| formula | case | method | remark | binding energy of Se relative to a free Se atom (positive if bound), charge state +1 before and after binding [eV] | binding energy of Se relative to a free Se atom (positive if bound), charge state 0 before and after binding [eV] |
|---|---|---|---|---|---|
| an O vacancy with added Se near the interface of amorphous SiO2 on amorphous InGaZnO4 | 1.3 Å into the amorphous InGaZnO4 from interface 1 | HSE06 | one site in one model; includes a wider rearrangement of the stack; not checked against measurements | 2.45 | 3.00 |